Computed values

Q: What does r²SCAN give for tetragonal BaCoRhGe2 in I-4m2?
A: The magnetic moment is 0.00 μB per atom.

Task: estimate the r²SCAN result for tetragonal CoNi5 in P4/mmm.
Answer: states at the Fermi level 1.05 per eV per atom

In experiments on As2Se3 (amorphous), the refractive index is 2.7789 (at 10000 nm). In experiments on As2Se3 (phase not stated), the refractive index is 2.9 (single crystal, at 20000 nm, along c).
Q: What does r²SCAN+rVV10 shifted to the HSE06 gap give for As2Se3 in R-3m?
A: The refractive index at 589 nm (across c) is 6.14 and the refractive index at 589 nm (along c) is 6.15.

Task: estimate the r²SCAN+rVV10 shifted to the HSE06 gap result for Fr2CdS2 in Ibam.
Answer: refractive index at 589 nm (along a) 2.13, refractive index at 589 nm (along b) 2.13 and refractive index at 589 nm (along c) 2.20

Q: What does r²SCAN+rVV10 give for tetragonal Rb4PdSbCl12 in P4/mmm?
A: The states at Fermi level with spin-orbit coupling is 0.23 per eV per atom.

Task: estimate the r²SCAN result for La6In5Sn in Immm.
Answer: volume 30.9 Å³ per atom

Q: What does HSE06 give for monoclinic Tl3Tm2BiTe6 in C2/m (remark: 4f levels left out)?
A: The calculated band gap is 0.74 eV.

Q: What does HSE06 give for monoclinic BaTeF6 in C2/m?
A: The calculated least direct gap is 5.65 eV, the calculated band gap with spin-orbit coupling is 5.23 eV and the calculated least direct gap with spin-orbit coupling is 5.23 eV.

Task: estimate the r²SCAN result for tetragonal FeCo2CuN in P4/mmm.
Answer: interband ε2 (3 eV) 11 and interband ε2 (5 eV) 10

Q: What does r²SCAN give for Cr5MnSi2 in P-4m2?
A: The shear modulus is 143 GPa, the Young's modulus is 316 GPa, the Poisson ratio is 0.10, the density is 6.66 g/cm³, the hydrostatic bulk modulus is 133 GPa and the universal anisotropy index is 0.04.

Task: estimate the r²SCAN result for monoclinic Sb6O13 in P21/m.
Answer: electrons per atom (filled shells, Sb 5s) 1.0, band centre from the valence band top (filled shells, Sb 5s) -7.59 eV, electrons per atom (filled shells, Sb 5p) 1.2, band centre from the valence band top (filled shells, Sb 5p) -4.98 eV, electrons per atom (filled shells, O 2p) 5.0 and band centre from the valence band top (filled shells, O 2p) -3.16 eV

Q: What does r²SCAN+SOC give for tetragonal CsRb2I2Br in I4/mmm?
A: The r2SCAN gap with the coupling is 4.19 eV.

Task: estimate the r²SCAN+rVV10 result for monoclinic C9H10O4 in P21.
Answer: energy above hull 196 meV/atom, cohesive energy 4.92 eV/atom and density 1.46 g/cm³

Task: estimate the r²SCAN+U result for rhombohedral MgMnO2 in R-3m.
Answer: field gradient Vzz (Mg) 0.29 ×10²¹ V/m², field gradient's asymmetry (Mg) 0.10, quadrupole coupling size (Mg) 1.40 MHz, highest NQR line (Mg) 0.418 MHz, field gradient Vzz (Mn) -1.24 ×10²¹ V/m² and field gradient's asymmetry (Mn) 0.14

Q: What does r²SCAN give for hexagonal Y3PtZn3Si2 in P-62m?
A: The nearest neighbours (Zn–Si) is 2.67 Å, the nearest neighbours (Pt–Zn) is 2.68 Å and the nearest neighbours (Y–Pt) is 2.85 Å.

Task: estimate the r²SCAN+rVV10 result for monoclinic Rb3TlPa2Se6 in C2/m.
Answer: volume 33.0 Å³ per atom